Simulation summary

With r2SCAN+SOC, we obtain for substitutional Cd on the Pd site (CdPd) (11-fold site) in ZrPd6Si4 in P-6m2, no. 187 (on 1 of 36 sublattice sites) a density of states within about 0.4 eV of the Fermi level of 0.369 states/eV per atom.

With DFT-r2SCAN, we obtain for the (100) surface plane of CuNiO2 in C2/m, no. 12 (film thickness 4.8 Å) (remark: doubtful) a mean distance to the nearest neighbour of 1.974 Å, a distance between the film's outermost nuclei of 2.861 Å and a shortest distance between two atoms of 1.956 Å.

Calculations on substitutional Ba on the Cs site (BaCs) (8-fold site) in Cs3CdH5 in I4/mcm, no. 140 (on 1 of 24 sublattice sites) with DFT-HSE06 yield a computed widest gap near the Fermi level of 3.452 eV and a computed gap between filled and empty levels of 0.000 eV.

Calculations on the (010) surface of cotunnite-type MnF2 in Pnma (10.5 Å film) with DFT-PBEsol (remark: not the ground state) yield a largest spin moment on one atom of 4.346 μB.

Calculations on the (010) surface plane of V3Mo in Cmcm, no. 63 (film thickness 8.4 Å) with DFT-r2SCAN yield a work function of 4.70 eV.

Calculations on the neutral Li vacancy (VLi) in LiGeBiTe3 in P3m1, no. 156 (supercell size: 24 atoms, reference: pure elements) with DFT-r2SCAN yield a formation energy of 2.01 eV.

With DFT-PBEsol, we obtain for WMnRh6 in P4/mmm, no. 123 a magnetic moment of 0.41 μB/atom.

Calculations on the (100) surface plane of Ta4Cr in I4/m, no. 87 (film thickness 3.6 Å) with SCAN+rVV10 yield a work function of 4.00 eV.

With SOGGA, we obtain for a (10-11) film of Ti2Ta (~9 Å thick, outermost Ti replaced by Zr) a density of states within about 0.2 eV of the Fermi level of 1.553 states/eV per atom.

With DFT-PBEsol, we obtain for LaYFe2CGe2 in Cm an elastic Debye temperature of 388.4 K.

Calculations on substitutional Ga on the In site (GaIn) (site 1 of 3) in CoIn6 in P4/mmm, no. 123 (on 1 of 24 sublattice sites) with DFT (LDA) (remark: doubtful: it includes the strain energy of another functional's geometry) yield a substitution energy of 0.07 eV.

Calculations on a (111) film of molybdenum dioxide (~8 Å thick, outermost O replaced by Se) with DFT-HSE06 (remark: doubtful: the run may have ended in a false, metastable or unconverged electronic or spin state) yield an electron affinity of 4.78 eV.

With DFT-HSE06, we obtain for the (100) surface plane of ErAgTe2 in P-42_1m, no. 113 (film thickness 3.5 Å) (remark: doubtful) a computed band gap of 1.16 eV.

With DFT-r2SCAN, we obtain for Hg6Zn3TeS5Se3 in Cm, no. 8 (well-separated dopants) (remark: doubtful: the reference from which the result counts may be unsound) an interaction energy of the pair (negative for attraction) of -0.167 eV.

With DFT-r2SCAN, we obtain for Pb3SnSe4 in P-1, no. 2 a lattice constant a of 4.341 Å, a lattice constant b of 7.519 Å and a lattice constant c of 7.522 Å.

Calculations on the (0001) surface plane of MoPd2 in R-3m, no. 166 (film thickness 6.7 Å) with LDA (VWN) (remark: doubtful: it includes the strain energy of another functional's geometry) yield a surface energy of 1.50 J/m2.

Calculations on the neutral In vacancy (VIn) in BaYIn2 in P4/mmm, no. 123 (32 atoms per supercell) with DFT-HSE06 yield a density of states within about 0.4 eV of the Fermi level of 0.540 states/eV per atom.

Calculations on Ti2Ni2AlBi in I-42d with MACE-MPA-0 (machine-learned potential) yield a volume of 17.3 Å³/atom.

Calculations on TaNbRh6Co6Al2 in Imm2, no. 44 with DFT-PBEsol yield a longitudinal speed of sound in a polycrystal of 6.034 km/s, a transverse speed of sound in a polycrystal of 3.081 km/s and an elastic Debye temperature of 440.7 K.

With optPBE-vdW, we obtain for a neutral vanadium-on-W antisite defect (next to 5 V and 9 W) in V3W5 in P4/mmm, no. 123 (32 atoms per supercell) a density of states within about 0.4 eV of the Fermi level of 0.682 states/eV per atom.

With PET-OMAD-S (machine-learned potential), we obtain for InGa3AsBiSb2 in Fmm2, no. 42 a shear modulus (Hill average) of 22.28 GPa, a Young's modulus (Hill average) of 57.72 GPa, a highest zone-centre vibration of the computed cell of 222.8 cm⁻¹, an energy of mixing from InGa3AsSb3 and InGa3AsBi3 in the Pmm2 structure of 3.914 meV/atom, a Poisson's ratio (Hill average) of 0.295 and a longitudinal speed of sound in a polycrystal of 3.555 km/s.

With DFT-r2SCAN, we obtain for the neutral O vacancy (VO) (site 1 of 3) in BaSnNb2O8 in P-1, no. 2 (supercell size: 36 atoms, reference: pure elements) a formation energy of 4.40 eV.

With DFT-PBEsol, we obtain for the (010) surface of PtAuAg2 in C2/m (5.6 Å film) a density of states within about 0.2 eV of the Fermi level of 0.357 states/eV per atom.

Calculations on the (111) surface plane of Ti3Te in Pm-3m, no. 221 (film thickness 14.1 Å) with WC (remark: doubtful: it includes the strain energy of another functional's geometry) yield a surface energy of 1.34 J/m2.